Simulation summary

Arsenic in an interstitial position in wolframite-type ScNbO₄ in P2/c was studied in r2SCAN (remark: with one Nb atom pushed out of its site, with the framework broken), where its As–host binding energy for a single guest atom equals -6.03 eV.